At the phonons alone in r²SCAN, at 300 K level, Nb3Au2 (No. 139) shows an electron λ_mfp (300 K, r2SCAN) of 5.1 nm. At the phonons alone in r²SCAN, at 300 K level, TiTaAl6 (No. 123) shows an electron λ_mfp (300 K, r2SCAN) of 18.4 nm. According to phonons alone in r²SCAN, at 300 K, Sc3CdO (No. 221) has an electron λ_mfp (300 K, r2SCAN) of 9.7 nm. At the phonons alone in r²SCAN, at 300 K level, TiZnAl2 (P4/mmm) shows an electron λ_mfp (300 K, r2SCAN) of 22.0 nm. According to phonons alone in r²SCAN, at 300 K, LuYS2 (No. 166) has an electron λ_mfp (300 K, r2SCAN) of 4.0 nm. At the phonons alone in r²SCAN, at 300 K level, NaWO3 (No. 204) shows an electron λ_mfp (300 K, r2SCAN) of 18.3 nm. According to phonons alone in r²SCAN, at 300 K, Ba2NiSi3 (No. 189) has an electron λ_mfp (300 K, r2SCAN) of 5.1 nm. According to phonons alone in r²SCAN, at 300 K, β1-Mg3In has an electron λ_mfp (300 K, r2SCAN) of 12.8 nm. According to phonons alone in r²SCAN, at 300 K, L12 LuAl3 (No. 221) has an electron λ_mfp (300 K, r2SCAN) of 20.3 nm. At the phonons alone in r²SCAN, at 300 K level, PdCuBe3Al (No. 160) shows an electron λ_mfp (300 K, r2SCAN) of 21.1 nm. At the phonons alone in r²SCAN, at 300 K level, SrCuGe (No. 187) shows an electron λ_mfp (300 K, r2SCAN) of 6.6 nm. According to phonons alone in r²SCAN, at 300 K, D022 TiAl3 has an electron λ_mfp (300 K, r2SCAN) of 16.0 nm. According to phonons alone in r²SCAN, at 300 K, BaAcPt2Sb2 (No. 164) has an electron λ_mfp (300 K, r2SCAN) of 12.3 nm. According to phonons alone in r²SCAN, at 300 K, Ti6BeTe2 (No. 189) has an electron λ_mfp (300 K, r2SCAN) of 3.4 nm. According to phonons alone in r²SCAN, at 300 K, Ba3Ge2C6H3 (No. 156) has an electron λ_mfp (300 K, r2SCAN) of 25.4 nm. According to phonons alone in r²SCAN, at 300 K, Ni3ZnInS2 (R-3m) has an electron λ_mfp (300 K, r2SCAN) of 10.3 nm. At the phonons alone in r²SCAN, at 300 K level, Li2NiSi (No. 129) shows an electron λ_mfp (300 K, r2SCAN) of 6.8 nm. According to phonons alone in r²SCAN, at 300 K, HfGeAs (P4/nmm) has an electron λ_mfp (300 K, r2SCAN) of 8.6 nm. At the phonons alone in r²SCAN, at 300 K level, HfBeSi (P63/mmc) shows an electron λ_mfp (300 K, r2SCAN) of 33.8 nm. At the phonons alone in r²SCAN, at 300 K level, Ti2ReIr (Fm-3m) shows an electron λ_mfp (300 K, r2SCAN) of 47.4 nm. According to phonons alone in r²SCAN, at 300 K, LiRhSb (P4/nmm) has an electron λ_mfp (300 K, r2SCAN) of 3.7 nm. At the phonons alone in r²SCAN, at 300 K level, LuAu2In (Fm-3m) shows an electron λ_mfp (300 K, r2SCAN) of 6.8 nm. At the phonons alone in r²SCAN, at 300 K level, LaRu2GeSi (I4mm) shows an electron λ_mfp (300 K, r2SCAN) of 9.8 nm. According to phonons alone in r²SCAN, at 300 K, MAX-phase Hf2AlC has an electron λ_mfp (300 K, r2SCAN) of 11.5 nm.